Simulation summary

With DFT-r2SCAN, we obtain for the point defect Pb<sub>Ag</sub> in L12 Au<sub>3</sub>Ag (Pm-3m, #221) (1 in 8) a density of states within about 0.4 eV of the Fermi level of 0.301 states/eV per atom.
With PW91, we obtain for Li<sub>2</sub>AgSn (F-43m, #216) a density of states within about 0.4 eV of the Fermi level of 0.255 states/eV per atom.
With DFT-PBEsol, we obtain for the point defect Al<sub>Co</sub> (4-fold site) in spinel Co<sub>3</sub>S<sub>4</sub> (16.7% Al) a density of states within about 0.4 eV of the Fermi level of 0.589 states/eV per atom, a spin polarisation near the Fermi level of -22.83 %, a net spin moment of the cell of 1.864 μB and a largest spin moment on one atom of 1.054 μB.
With DFT-PBEsol, we obtain for the point defect Zn<sub>Hg</sub><sup>0</sup> in Fe<sub>2</sub>ZnHgSb<sub>4</sub> (P-3m1, #164) (48-atom cell) a density of states within about 0.4 eV of the Fermi level of 0.801 states/eV per atom, a spin polarisation near the Fermi level of -49.07 %, a net spin moment of the cell of 14.03 μB and a largest spin moment on one atom of 1.333 μB.
With GFN1-xTB (tight binding), we obtain for Ge7C (P-43m) a density of states within about 0.4 eV of the Fermi level of 0.133 states/eV per atom, a shear modulus (Hill average) of 36.74 GPa, a Young's modulus (Hill average) of 96.20 GPa, a highest zone-centre vibration of the computed cell of 310.8 cm⁻¹, an energy of mixing from Ge and C in the Fd-3m structure of 428.7 meV/atom and a Poisson's ratio (Hill average) of 0.309.
With DFT-r2SCAN, we obtain for the point defect Sc<sub>Sn</sub><sup>0</sup> (next to 6 Ag and 3 Sc) in ScAgSn (P31m, #157) (27-atom cell) a density of states within about 0.4 eV of the Fermi level of 0.501 states/eV per atom.
With DFT-r2SCAN, we obtain for Pt<sub>5</sub>Ga<sub>3</sub> (Cmmm, #65) a density of states within about 0.4 eV of the Fermi level of 0.290 states/eV per atom.
Calculations on AgCuIn4 (I422) with DFT-PBE yield a density of states within about 0.4 eV of the Fermi level of 0.382 states/eV per atom.
Calculations on the point defect I<sub>Se</sub> (site 3 of 3) in Ti<sub>2</sub>Se<sub>3</sub>Te (P3m1, #156) (1 in 12) with r2SCAN+rVV10 (remark: doubtful) yield a density of states within about 0.4 eV of the Fermi level of 0.449 states/eV per atom.
Calculations on N substituting for O (site 4 of 5) in HfWO5 (Pm) (10% N) with r2SCAN+rVV10 (remark: doubtful) yield a density of states within about 0.4 eV of the Fermi level of 0.195 states/eV per atom.
With DFT-r2SCAN, we obtain for the point defect Pd<sub>Ir</sub> in Ta<sub>2</sub>NbIr (Fm-3m, #225) (12.5% Pd) a density of states within about 0.4 eV of the Fermi level of 0.520 states/eV per atom.
With DFT-PBE, we obtain for the point defect Mn<sub>Mo</sub> in γ-MoC (P-6m2, #187) (25% Mn) a density of states within about 0.4 eV of the Fermi level of 0.303 states/eV per atom.
Calculations on Sn<sub>3</sub>Si<sub>5</sub> (P3m1, #156) with SCAN yield a density of states within about 0.4 eV of the Fermi level of 0.179 states/eV per atom.
With rev-vdW-DF2, we obtain for NbMoSSe<sub>3</sub> (P3m1, #156) a density of states within about 0.4 eV of the Fermi level of 0.394 states/eV per atom.
With DFT-PBEsol, we obtain for NbW<sub>3</sub>Si<sub>3</sub>Ge (Pmm2, #25) a density of states within about 0.4 eV of the Fermi level of 0.600 states/eV per atom.
With DFT-PBE, we obtain for the point defect V<sub>Hf</sub><sup>0</sup> (site 1 of 3) in Hf<sub>6</sub>AlSiC<sub>4</sub> (P-6m2, #187) (36-atom cell) a density of states within about 0.4 eV of the Fermi level of 0.276 states/eV per atom.